DFT results

compound; symmetry; system; method; computed bandgap [eV]
L12 TiPd3; Pm-3m; -1% biaxial strain in the (111) plane; GGA-PBEsol; 0.00